Computed values

An O atom (in CH2O2; bonded to H and C; donating an H bond to O) of reacted HCOOH (turned into C2H5O2 (with CH3 from the slab, on Si)) on α-cristobalite SiO2(101) with OSiMe3 and OH coverages of 2.4 and 2.4 nm⁻² (0.61 nm⁻² coverage) was studied in r2SCAN+rVV10 (remark: one of several forms of this termination; other products may be lower), where its bond length O-H equals 0.97 Å, its bond length O-C equals 1.40 Å, its hydrogen-bond length from H to its acceptor (donated to O) equals 2.17 Å and its height above the adsorbate-free surface's top heavy atom equals -0.4 Å.